{"formula": "CdBe2Te3(22-1)", "sg": "Cc", "xc": "r2SCAN+rVV10", "specific surface energy [J m⁻²]": 0.60}
{"formula": "RbKZn3Te4(321)", "sg": "Ima2", "xc": "r2SCAN+rVV10", "specific surface energy [J m⁻²]": 0.32}
{"formula": "HfTa2Te2", "sg": "I4mm", "case": "(001) surface", "xc": "r2SCAN+rVV10", "specific surface energy [J m⁻²]": 0.25}
{"formula": "Be2As2O7(010)", "sg": "Pmn21", "xc": "r²SCAN", "specific surface energy [J m⁻²]": 0.44}
{"formula": "YMg3Sb5Se6S6(10-1)", "sg": "Cm", "xc": "r²SCAN", "specific surface energy [J m⁻²]": 0.24}
{"formula": "KBaBi", "sg": "Pnma", "case": "(001) surface", "xc": "r2SCAN+rVV10", "specific surface energy [J m⁻²]": 0.48}
{"formula": "TiZnSb2", "sg": "I-42d", "case": "(100) surface", "xc": "r²SCAN", "specific surface energy [J m⁻²]": 0.31}
{"formula": "LiRh3Ge6(0001)", "sg": "P-3m1", "xc": "r²SCAN", "specific surface energy [J m⁻²]": 0.56}
{"formula": "Pa2Si2O9", "sg": "Pmmn", "case": "(100) surface", "xc": "r²SCAN", "specific surface energy [J m⁻²]": 0.69}
{"formula": "LiAuGa2(111)", "sg": "Fm-3m", "xc": "r²SCAN", "specific surface energy [J m⁻²]": 0.49}
{"formula": "ThNiCuSi2(116)", "sg": "I-4m2", "case": "NM calculation", "xc": "PBEsol", "specific surface energy [J m⁻²]": 1.87}
{"formula": "TlBaAg2Cu2Se4(131)", "sg": "Cmm2", "xc": "r²SCAN", "specific surface energy [J m⁻²]": 0.29}
{"formula": "KPOF5(-221)", "sg": "P-1", "xc": "r2SCAN+rVV10", "remark": "perhaps lowered by a distortion", "specific surface energy [J m⁻²]": 0.21}
{"formula": "MnTiGeO5(011)", "sg": "P-1", "xc": "r2SCAN+U", "specific surface energy [J m⁻²]": 1.03}
{"formula": "PdAgAu", "sg": "Cmmm", "case": "(100) surface", "xc": "r²SCAN", "specific surface energy [J m⁻²]": 1.31}
{"formula": "CaMg2P2(0001)", "sg": "P-3m1", "xc": "r²SCAN", "specific surface energy [J m⁻²]": 0.77}
{"formula": "Ta6O(111)", "sg": "Fddd", "xc": "r²SCAN", "specific surface energy [J m⁻²]": 2.68}
{"formula": "ullmannite-type IrSbS(110)", "xc": "r2SCAN+D4", "specific surface energy [J m⁻²]": 1.87}
{"formula": "HfTa6TeO20(201)", "sg": "P-4m2", "xc": "r²SCAN", "remark": "may be polar", "specific surface energy [J m⁻²]": 1.28}
{"formula": "Sc2S3(20-3)", "sg": "C2/m", "xc": "r²SCAN", "specific surface energy [J m⁻²]": 0.48}
{"formula": "Ni2Be3Si", "sg": "P3m1", "case": "(10-10) surface, no spin", "xc": "r²SCAN", "specific surface energy [J m⁻²]": 1.85}
{"formula": "Mg2Au(102)", "sg": "P4/nmm", "xc": "r²SCAN", "specific surface energy [J m⁻²]": 0.77}
{"formula": "rhombohedral BiFeO3(11-20)", "sg": "R3c", "xc": "r2SCAN+U", "specific surface energy [J m⁻²]": 1.14}
{"formula": "CaLaPt", "sg": "P4/mmm", "case": "(111) surface", "xc": "r²SCAN", "specific surface energy [J m⁻²]": 0.82}
{"formula": "In2TiO5", "sg": "Pnma", "case": "(101) surface", "xc": "r²SCAN", "specific surface energy [J m⁻²]": 0.93}
{"formula": "Ag2HgSiSe3S(110)", "sg": "Cm", "xc": "r2SCAN+rVV10", "specific surface energy [J m⁻²]": 0.41}
{"formula": "CsBaBiUO7(001)", "sg": "Imma", "xc": "r²SCAN", "specific surface energy [J m⁻²]": 0.98}
{"formula": "PbBiTe2I", "sg": "P21/m", "case": "(001) surface", "xc": "r2SCAN+rVV10", "specific surface energy [J m⁻²]": 0.14}
{"formula": "BeGeN2(110)", "sg": "Pna21", "xc": "r²SCAN", "specific surface energy [J m⁻²]": 2.10}
{"formula": "Sc3C4(101)", "sg": "P4/mnc", "xc": "r²SCAN", "specific surface energy [J m⁻²]": 1.61}
{"formula": "MnFe8Rh3(103)", "sg": "Pmmm", "xc": "r²SCAN", "specific surface energy [J m⁻²]": 2.44}
{"formula": "CsK2As(331)", "sg": "Fm-3m", "xc": "r2SCAN+rVV10", "specific surface energy [J m⁻²]": 0.33}